We ran HSE06 on r2SCAN geometries on the metal atom (of those within 4 Å) whose 1s level changes most at interstitial H (charge +1) in In-Ga-Zn oxide (amorphous, 1:3:6 metal atomic ratio) (remark: such values missed their lab check; a learned potential made the glass; some sites aren't minima in HSE06; some sites include a lasting rearrangement of the glass) and found that its average absolute quadrupolar coupling constant C_Q of Zn-67, 3 sites bonded to 5 O is 15.9 MHz.
We ran HSE06 on r2SCAN geometries on a metal with a share of the trapped electrons at an O vacancy holding one H (charge -1; with two electrons trapped on metals) in amorphous gallium zinc oxide with an atomic Ga:Zn ratio of 1:5 (remark: such values missed their lab check; a learned potential made the glass; some sites may ionize in a larger cell; some sites aren't minima in HSE06; most sites are probably less stable than at charge +1) and found that its average absolute quadrupolar coupling constant C_Q of Zn-67, 19 sites bonded to 3 O is 19.2 MHz.
When a metal with a share of the trapped electrons at an O vacancy holding one H (charge -1; with two electrons trapped on metals) in underdense amorphous InGaZnO4 of density 5.24 g/cm³ is calculated with HSE06 on r2SCAN geometries (remark: such values missed their lab check; a learned potential made the glass; some sites may ionize in a larger cell; most sites are probably less stable than at charge +1), the site-averaged magnitude of the ⁶⁷Zn NMR quadrupolar coupling C_Q (11 such Zn sites) is 22.0 MHz, the lower end of the range of ⁶⁷Zn C_Q magnitudes across 11 sites occupied by zinc is 9.3 MHz, the ⁶⁷Zn C_Q magnitude (max of 11 Zn sites) is 47.5 MHz, the 1σ spread in the magnitude of C_Q(⁶⁷Zn) across 11 Zn sites is 11.3 MHz, the mean ⁶⁷Zn abs(C_Q), 3 sites bonded to 2 O and 1 H is 27.5 MHz and the average absolute quadrupolar coupling constant C_Q of Zn-67, 7 sites bonded to 3 O is 16.1 MHz.
We ran LAK on r2SCAN geometries on the nearest metal to an H on metal at interstitial H (charge -1) in amorphous indium zinc oxide with an atomic In:Zn ratio of 1:2 (remark: such values missed their lab check; a learned potential made the glass; some sites may ionize in a larger cell; some sites aren't minima in HSE06; some sites include a lasting rearrangement of the glass; most sites probably have a lower form) and found that its site-averaged magnitude of the ⁶⁷Zn NMR quadrupolar coupling C_Q (24 such Zn sites) is 19.2 MHz, its lower end of the range of ⁶⁷Zn C_Q magnitudes across 24 sites occupied by zinc is 8.5 MHz, its ⁶⁷Zn C_Q magnitude (max of 24 Zn sites) is 33.2 MHz, its 1σ spread in the magnitude of C_Q(⁶⁷Zn) across 24 Zn sites is 6.9 MHz, its mean ⁶⁷Zn abs(C_Q), 15 sites bonded to 3 O and 1 H is 20.9 MHz and its mean ⁶⁷Zn abs(C_Q), 9 sites bonded to 4 O and 1 H is 16.4 MHz.
When the nearest metal to an H on metal at interstitial H (charge -1) in In-Ga-Zn oxide (amorphous, 4:1:1 metal atomic ratio) is calculated with r2SCAN meta-GGA (remark: such values missed their lab check; a learned potential made the glass; some sites include a lasting rearrangement of the glass; most sites probably have a lower form), the site-averaged magnitude of the ⁶⁷Zn NMR quadrupolar coupling C_Q (10 such Zn sites) is 24.9 MHz, the lower end of the range of ⁶⁷Zn C_Q magnitudes across 10 sites occupied by zinc is 17.9 MHz, the ⁶⁷Zn C_Q magnitude (max of 10 Zn sites) is 38.9 MHz, the 1σ spread in the magnitude of C_Q(⁶⁷Zn) across 10 Zn sites is 7.0 MHz, the mean ⁶⁷Zn abs(C_Q), 7 sites bonded to 3 O and 1 H is 25.8 MHz and the mean ⁶⁷Zn abs(C_Q), 3 sites bonded to 4 O and 1 H is 22.9 MHz.
When the nearest metal to an H on metal at an O vacancy holding one H (charge +1) in amorphous indium zinc oxide with an atomic In:Zn ratio of 5:1 is calculated with r2SCAN meta-GGA (remark: such values missed their lab check; a learned potential made the glass; some sites include a lasting rearrangement of the glass), the site-averaged magnitude of the ⁶⁷Zn NMR quadrupolar coupling C_Q (7 such Zn sites) is 16.1 MHz, the lower end of the range of ⁶⁷Zn C_Q magnitudes across 7 sites occupied by zinc is 12.6 MHz, the ⁶⁷Zn C_Q magnitude (max of 7 Zn sites) is 20.6 MHz and the 1σ spread in the magnitude of C_Q(⁶⁷Zn) across 7 Zn sites is 3.7 MHz.
We ran HSE06 on r2SCAN geometries on the metal atom (of those within 4 Å) whose 1s level changes most at interstitial H (charge +1) in amorphous Ga-Zn oxide (Ga:Zn = 1:2) (remark: such values missed their lab check; a learned potential made the glass; some sites include a lasting rearrangement of the glass) and found that its site-averaged magnitude of the ⁶⁷Zn NMR quadrupolar coupling C_Q (17 such Zn sites) is 25.7 MHz, its lower end of the range of ⁶⁷Zn C_Q magnitudes across 17 sites occupied by zinc is 8.1 MHz, its ⁶⁷Zn C_Q magnitude (max of 17 Zn sites) is 50.9 MHz and its 1σ spread in the magnitude of C_Q(⁶⁷Zn) across 17 Zn sites is 10.1 MHz.